DFT results

Q: What does r2SCAN meta-GGA give for an O atom (bonded to 2 In and 2 Zn; 3.85 Å from the defect) at interstitial H (charge -1; as a hydroxyl; nearest metals Zn at 2.3 Å, Zn at 2.4 Å, In at 2.8 Å, Zn at 3.0 Å and In at 3.0 Å) in amorphous In-Zn mixed oxide with a molar In-to-Zn ratio of 1:2 (remark: not checked against measurements; a learned potential made the glass; it may ionize in a larger cell; metals trap two of the electrons, and in HSE06 such forms are almost never as stable as charge +1; without the cell's charged background, about 0.2 eV higher per unit of positive charge; with the core hole its sign may differ)?
A: The initial-state O 1s core-level shift (CLS) from the mean O binding energy in the defect-free film is -0.10 eV and the initial-state O 1s core-level binding energy shift relative to the same atom in the defect-free structure is 0.04 eV.

Task: estimate the r2SCAN meta-GGA result for an O atom (neighbours Ga at 1.91 Å (which has 4 O), Ga at 1.98 Å (4 O), In at 2.19 Å (5 O), In at 2.26 Å (6 O); 2.0 Å from the defect) at an O vacancy (charge +2; the missing O was bonded to 1 In and 2 Ga; nearest metals Ga at 1.8 Å, In at 2.4 Å, Ga at 2.7 Å, Ga at 3.2 Å and In at 3.6 Å) in amorphous InGaZnO_x (In/Ga/Zn molar ratio 1/1/2) (remark: not checked against measurements; a learned potential made the glass; without the cell's charged background, about 0.2 eV higher per unit of positive charge; with the core hole its sign may differ).
Answer: initial-state O 1s core-level shift (CLS) from the mean O binding energy in the defect-free film 0.90 eV and initial-state O 1s core-level binding energy shift relative to the same atom in the defect-free structure 0.92 eV